DFT results

According to HSE06, Li4ZnF6 (space group C2) has a theoretical minimum direct band gap of 8.79 eV.
According to r²SCAN+rVV10, (NH4)2RuCl6 (space group I4/mmm) has a theoretical minimum direct band gap of 0.37 eV.
At the PBE level, FeVMoO7 (space group Pm) shows a theoretical minimum direct band gap of 1.56 eV.
According to r2SCAN, LiCaFeF6 (space group P4_2/m) has a theoretical minimum direct band gap of 4.33 eV.
At the HSE06 level, TlPdF6 (space group P4_2/m) shows a theoretical minimum direct band gap of 2.42 eV.
At the r²SCAN+rVV10 level, RbTlO (space group C2/m) shows a theoretical minimum direct band gap of 2.03 eV.
At the r²SCAN+D4 level, MoSI (space group F-43m) shows a theoretical minimum direct band gap of 1.25 eV.
At the PBE+U level, VSbO4 (space group I41md) shows a theoretical minimum direct band gap of 0.93 eV.